At the r2SCAN+rVV10 level, an NbOI2-type monolayer of NbOCl2 (at +2% strain along the metal-oxygen chain axis with the other axis held, in a form with no polar shift, on the polar form's lattice) (remark: not checked against measurements) shows an E_tot − E_tot(polar) of 160.75 meV per 8-atom cell. At the DFT-PBEsol level, single-layer NbOBr2 with the NbOI2-type structure (at +4% strain along the metal-oxygen chain axis with the other axis held, in a form with the cell's two metals shifted opposite ways, on the polar form's lattice) (remark: not checked against measurements) shows an E_tot − E_tot(polar) of 23.62 meV per 8-atom cell.